First-principles data

MACE-MPA-0 (machine-learned potential) run on trigonal Cd₆S₂Se₃Te (P31m) finished: ΔE_f = -0.6 eV/atom
r²SCAN run on orthorhombic LaNaO₆Sn₂ (Imm2) finished: ΔE_f = -2.4 eV/atom